First-principles data

| compound | space group | case | theory | remark | result |
|---|---|---|---|---|---|
| Ag2HgSiTe2Se2 | Pc | - | r2SCANh+SOC | - | calculated energy band gap 0.92 eV |
| Sr2IrAgC | P4/mmm, No. 123 | - | MACE-MPA-0 (machine-learned potential) | - | Hill shear modulus 26.90 GPa; Young's modulus E in the Hill approximation 69.99 GPa; elastic constant C11 93.82 GPa; elastic constant C12 19.99 GPa; elastic constant C13 20.78 GPa; elastic constant C33 272.3 GPa |
| AlPOTe2Se | P1 | - | DFT (LDA) | doubtful | orientationally averaged electronic relative permittivity εr,∞ 7.198; isotropically averaged refractive index n(λ → ∞) 2.683 |
| Be4SeO3 | P-43m, No. 215 | - | rSCAN | - | cell volume per atom 9.1 Å³ per atom |
| ScIn2AlN4 | Amm2 | - | MGGAC | doubtful | hole effective mass (harmonic mean over directions) 1.219 m0 |
| TiAuZn2 | Fm-3m, No. 225 | - | DFT-PBEsol | without LO-TO splitting | highest phonon wavenumber at q = 0 (without LO–TO splitting) 241 1/cm |
| LiBeP | P4/nmm, No. 129 | under uniaxial strain of +0.75% in the [001] direction | DFT-PBEsol | - | mean transverse normal strain -0.095 % |
| LaScCu2O2Te2 | P4mm, No. 99 | - | DFT-PBEsol | - | formation enthalpy -1.77 eV atom⁻¹ |